Computed values

Compound & Symmetry & Case & Theory & Result & measured \\
\hline
BaBi₂O₆ (barium bismuth oxide) & P3̄1m & (101̄1) facet, 7.4 Å thin film & HSE06 & theoretical smallest direct gap 2.874 eV & bulk BaBi2O6 (P-31m): optical gap = 1.93 eV (diffuse reflectance) \\
Ba₂ClInO₃ & P4/nmm & (100) facet, 6.3 Å thin film & vdW-DF & theoretical smallest direct gap 1.573 eV & - \\
S₂Sb₆Se₂Te₅ & C2/m & two-dimensional (2D) nanosheet, 1L nanosheet & HISS & theoretical smallest direct gap 1.265 eV & - \\
Cs₂CeI₆ (cesium cerium iodide) & Fm3̄m & (111) facet, 20.3 Å thin film & HSEsol & theoretical smallest direct gap 1.897 eV & - \\
Ca₂Ge₃O₈ & C2/m & (110) facet, 10.3 Å thin film & HSE06 & theoretical smallest direct gap 4.862 eV & - \\
SnSe & P21/m & - & HISS & theoretical smallest direct gap 1.258 eV; hole mass (harmonic mean over directions) 0.138 m_e & SnSe (Pnma): smallest direct gap = 1.3 eV (bulk); SnSe (orthorhombic, distorted NaCl, Pnma): hole mass = 0.15 m_e \\
Na₂CdTiO₄ (sodium cadmium titanium oxide) & I4̄ & (100) facet, 10.2 Å thin film & HSE06 & theoretical smallest direct gap 3.834 eV & - \\
ordered Rb₀.₅K₁.₅NaAs & P3m1 & (112̄0) facet, 10.6 Å thin film & LDA & theoretical smallest direct gap 0.206 eV & - \\
KZnP & P-6m2 & - & LDA & theoretical smallest direct gap 0.702 eV & - \\
NaHgF₃ (sodium mercury fluoride) & R3c & (112̄0) facet, 11.7 Å thin film & HSE06 & theoretical smallest direct gap 3.810 eV & - \\
AsCaClZn & R3̄m & - & HSE06+D3 & theoretical smallest direct gap 1.803 eV; hole mass (harmonic mean over directions) 0.328 m_e & - \\
Cd3SnSe4 & I-42m & (100) surface, 9.4 Å film & N12 & theoretical smallest direct gap 0.148 eV & - \\
CdHfF6 & - & (001) film, about 8 Å thick, with Br for the outermost F & HSE12s & theoretical smallest direct gap 4.708 eV & - \\
Y2Se3 & Fddd & (001) surface, 12.1 Å film & r2SCAN & theoretical smallest direct gap 2.228 eV & - \\
MgAgCl₃ (magnesium silver chloride) & P2₁/m & - & HSE06 & theoretical smallest direct gap 4.330 eV; hole mass (harmonic mean over directions) 1.777 m_e & - \\
BeCN2 & I-42d & (110) surface, 13.6 Å film & HSEsol & theoretical smallest direct gap 5.696 eV & - \\